First-principles data

Crystal  System  Theory  Remark  Result
α-cristobalite SiO2(101) slab with 4.9 single Si–OH groups per square nanometer of surface  reaction O-ZrCl(OH)2* + H2O → O-Zr(OH)3* + HCl (co-reactant's ligand exchange; following O-H* + ZrCl4 → O-ZrCl3* + HCl and then O-ZrCl3* + H2O → O-ZrCl2(OH)* + HCl and then O-ZrCl2(OH)* + H2O → O-ZrCl(OH)2* + HCl; the grafted Zr is bonded to one O and one OH of the surface), computational cell spanning 1.63 nm^2  r2SCAN+rVV10  the saddle may be that of another motion  transition-state shift in the cell's outward dipole with respect to the surface before the reaction step -0.04 e Å
clean (110) GaP  reaction Sb(CH3)3(g) → Sb(CH3)2* + CH3* (dissociative adsorption; Sb(CH3)2 goes to the P atom and CH3 to the Ga atom) at two bonded surface atoms (bare Ga and bare P), computational cell spanning 1.25 nm^2  r2SCAN+rVV10  -  transition-state shift in the cell's outward dipole with respect to the surface before the reaction step 0.65 e Å; outward dipole moment change of the cell, from the pre-step surface to the adsorbed products 0.50 e Å
H/Si(111) at a coverage of one H on every top-layer Si atom  etch step (*Si)3Si(OH) + H2O(g) + NH3(g) → (*Si)2Si(OH)2 + *SiH + NH3(g) (H2O breaking the Si-Si back bond, with NH3 as the proton's relay), lateral cell size: 1.15 nm²  r2SCAN+rVV10  the saddle covers only part of the step  difference in outward supercell dipole between the transition state and the starting surface (TS minus surface) 0.35 e Å; charge q on the reacting O at the TS geometry by Hirshfeld partitioning -0.29 e; charge q on the reacting N at the TS geometry by Hirshfeld partitioning -0.14 e
clean InP(110)  reaction Ga(CH3)3(g) → Ga(CH3)2* + CH3* (dissociative adsorption; Ga(CH3)2 goes to the P atom and CH3 to the In atom) at two top atoms that face each other across a trough (bare In and bare P), 1.47 nm² cell  r2SCAN+rVV10  -  transition-state shift in the cell's outward dipole with respect to the surface before the reaction step 0.18 e Å; outward dipole moment change of the cell, from the pre-step surface to the adsorbed products 0.25 e Å
4H-SiC(000-1), with one H on each top C atom  etch step (*Si)3CH + HF(g) + HF(g) → (*Si)3CF + HF(g) + H2(g) (HF replacing H, with a second HF as the proton's relay), 0.98 nm² cell  r2SCAN+rVV10  on the hexagonally stacked one of this polytype's two terraces  Δμ per cell along the outward normal (final minus initial surface, any gaseous product removed) -0.23 e Å